Computed values

| Crystal | Symmetry | Case | Method | Mean atomic volume [Å3/atom] |
|---|---|---|---|---|
| Zn2OSe | #156 | under an applied pressure of 1 GPa | MACE-MPA-0 (machine-learned potential) | 17 |